Sc(ClO4)2(OH)·H2O (P21/c) was studied in r2SCAN+rVV10, where its Pugh ratio (K/G) equals 1.75, its compressional wave velocity equals 3.87 km s⁻¹, its speed of sound (transverse waves) equals 2.20 km s⁻¹, its mean sound velocity vm equals 2.45 km s⁻¹, its θ_Debye equals 323 K and its lower limit of lattice thermal conductivity equals 0.91 W/m·K. MnNiTlSe₃ (#11) was studied in r2SCAN, where its Fermi-level DOS projected onto Tl 6s orbitals (per eV per Tl atom) equals 0.050, its Fermi-level DOS projected onto Tl 6p orbitals (per eV per Tl atom) equals 0.14, its Fermi-level DOS projected onto Ni 3d orbitals (per eV per Ni atom) equals 0.76, its Fermi-level DOS projected onto Mn 3d orbitals (per eV per Mn atom) equals 0.32 and its Fermi-level DOS projected onto Se 4p orbitals (per eV per Se atom) equals 0.43. Within r2SCAN+rVV10, SnKCsS₃ (#12) is found to have an electric field gradient Vzz at Cs of 5.34 ×10²¹ V/m², an electric field gradient asymmetry η at the cesium nucleus of 0.12, an absolute value of eQV_zz/h at the cesium nucleus of 0.443 MHz, a highest pure quadrupole resonance frequency of cesium of 0.095 MHz, an electric field gradient Vzz at K of -0.82 ×10²¹ V/m² and an electric field gradient asymmetry η at the potassium nucleus of 0.51. Within r2SCAN+rVV10, Y₄SiTe₂S (#10) is found to have a Fermi-level DOS projected onto Y 4d orbitals (per eV per Y atom) of 0.60, a Fermi-level DOS projected onto Si 3p orbitals (per eV per Si atom) of 0.10, a Fermi-level DOS projected onto Te 5s orbitals (per eV per Te atom) of 0.004, a Fermi-level DOS projected onto Te 5p orbitals (per eV per Te atom) of 0.085 and a Fermi-level DOS projected onto S 3p orbitals (per eV per S atom) of 0.048.